Computed values

[r2SCAN] RbLi2Bi (Pmmn): E_f = -0.61 eV atom⁻¹
[PBEsol] BaSrAg2Sb2 (P-3m1): C44 = 27.80 GPa, ν (Hill average) = 0.237, aggregate compressional wave velocity VP = 3.631 km/s, aggregate shear-wave velocity VS = 2.131 km/s, ΘD (elastic) = 229.4 K
[HSE06] Ir2B (P63/mmc): electronic density of states near the Fermi level (within about 0.2 eV) = 0.489 states/eV per atom
[PBEsol] ScTiMo4 (F-43m), keeping the ScHfMo4 lattice: electron-phonon coupling strength λ = 0.379, mean free path of electrons at 300 K = 6.030 nm
[LDA] Al4AsSb3 (P-4m2), uniaxially strained by +2% along [100]: E_strained − E_unstrained = 2.855 meV/atom, uniaxial stress (tension positive) = 1.669 GPa
[PET-OMat-S (machine-learned potential)] PbCdSn2Sb4 (I-4), +1.6% biaxial strain in the (001) plane: V/N = 39.5 Å³/atom
[rVV10] SnMoTe4 (Cm): electronic density of states near the Fermi level (within about 0.2 eV) = 0.633 states/eV per atom, Hill-averaged shear modulus GH = 12.57 GPa, isotropic Young's modulus in the Voigt–Reuss–Hill (VRH) scheme = 33.78 GPa, ν (Hill average) = 0.344, aggregate compressional wave velocity VP = 2.818 km/s, aggregate shear-wave velocity VS = 1.375 km/s
[LDA] NaO2Cl (C2/c), uniaxially strained by +1% along [001]: theoretical Eg = 2.31 eV
[HSE06] CsRbTlInTe2 (Pm): E_f = -0.69 eV atom⁻¹
[optB88-vdW] Ca2SnTe3 (P-3m1): electron effective mass m* = 0.23 m0
[AM05] AlSc3Ru2 (P4/mmm): theoretical Eg = 0.00 eV
[PBEsol] SrHfO3 (Cmcm), keeping the SrPtO3 lattice: theoretical Eg = 2.81 eV [lab value: unstrained SrHfO3 (cubic perovskite, Pm-3m): band gap 6.1 eV]
[HSE06] CaHgI2 (R-3m), biaxial ε∥ = +1.5%, (11-20) plane: theoretical Eg = 4.09 eV
[WC] Fe (Fm-3m), external pressure of 2.5 GPa (remark: doubtful): electronic density of states near the Fermi level (within about 0.2 eV) = 1.603 states/eV per atom, avg. Fermi velocity vF = 3.776 10⁵ m/s
[vdW-DF3-opt2] TiAl3 (P63/mmc): V/N = 15.8 Å³/atom
[rVV10] As4Se4I3Br (Cm): harmonic mean of the directional hole effective masses = 0.809 m0, Hill-averaged shear modulus GH = 9.12 GPa, isotropic Young's modulus in the Voigt–Reuss–Hill (VRH) scheme = 24.07 GPa, highest phonon frequency at q = 0 for the cell used in the calculation = 227.7 cm-1, excess enthalpy over a mechanical mixture of P21/m AsSeBr and P21/m AsSeI = 1.960 meV/atom, ν (Hill average) = 0.320
[PET-OMat-S (machine-learned potential)] BaMgZrSe4 (P4/nbm), +0.8% biaxial strain in the (001) plane (remark: without LO-TO splitting): highest optical phonon frequency at Γ = 323 cm-1
[HSE06] Gd6TeO12 (R-3): max. atomic spin moment ms = 6.917 μB
[PBEsol] LiInTe2 (P-3m1), uniaxially strained by +1.5% along [11-20]: E_strained − E_unstrained = 0.879 meV/atom, uniaxial stress (tension positive) = 0.697 GPa
[RS-DDH] Hf2TiS5Se (Cm), uniaxially strained by +1.5% along [100]: theoretical Eg = 1.07 eV
[MACE-MPA-0 (machine-learned potential)] CsK3S2 (P-4m2): C44 = 4.95 GPa, ν (Hill average) = 0.306, aggregate compressional wave velocity VP = 3.414 km/s, aggregate shear-wave velocity VS = 1.804 km/s, ΘD (elastic) = 178.5 K
[r2SCAN] RuNiCu (P4mm): V/N = 12.0 Å³/atom
[r2SCAN] Pt6ZnGa (Cmmm): E_f = -0.32 eV atom⁻¹
[PBEsol] Pb7S2Se2Te3 (C2/m) (remark: without LO-TO splitting): highest optical phonon frequency at Γ = 182 cm-1
[PBEsol] Ru5Ni (P-6m2), uniaxially strained by +1.2% along [1-100]: V/N = 13.0 Å³/atom
[r2SCAN] HfZrN2O (I4mm), external pressure of 12 GPa: length of lattice vector a = 3.896 Å, lattice parameter c = 10.82 Å, mass density = 6.345 g cm⁻³, ⟨dNN⟩ = 1.986 Å, minimum first-shell distance around O = 1.909 Å, maximum distance from O to its first-shell neighbors = 1.926 Å
[N12] Tl4H4TeSe3 (P1) (remark: doubtful: it includes the strain energy of another functional's geometry): excess enthalpy over a mechanical mixture of P-1 TlHSe and P-1 TlHTe = 3.691 meV/atom
[r2SCAN] Ti3MgC (Pm-3m), keeping the Ti3AlC lattice: electronic density of states near the Fermi level (within about 0.2 eV) = 0.518 states/eV per atom
[SevenNet-l3i5+D3(BJ) (machine-learned potential)] Zn2GeO4 (Imma): E_f = -1.58 eV atom⁻¹
[MS-B86bl] In5PBi2Sb2 (R3m) (remark: doubtful: it includes the strain energy of another functional's geometry): E_f = -0.04 eV atom⁻¹
[PET-OMat-S+D3(BJ) (machine-learned potential)] ScAgS2 (C2): frequency of the lowest Γ-point optical mode (negative values denote imaginary frequencies) = 51.67 cm-1, isotropic average of the lattice thermal conductivity tensor at 300 K = 1.707 W m-1 K-1, orientation-averaged phonon thermal conductivity at 300 K for isotopically pure material = 1.709 W m-1 K-1
[rev-vdW-DF2] Sc2O2BrI (P4mm): V/N = 19.5 Å³/atom